Calculated properties

r²SCAN run on cubic ZrOS finished: theoretical energy gap = 2.85 eV
SevenNet-0 (machine-learned potential) run on Co3Fe (C2/m) (remark: without LO-TO splitting) finished: ω_max(Γ) = 251 cm⁻¹
SevenNet-l3i5 (machine-learned potential) run on PdNi6In5 (Imm2), ε_biax = +2% in the (001) plane, all other strains zero finished: total energy per atom referenced to zero strain = 10.30 meV per atom, average in-plane stress (σxx + σyy)/2 (tensile > 0) = 4.605 GPa
Tersoff (force field) run on GeSi2 (P-3m1), under uniaxial strain of -1.2% in the [1-100] direction finished: lowest optical phonon frequency at Γ (imaginary shown as negative) = 113.0 cm⁻¹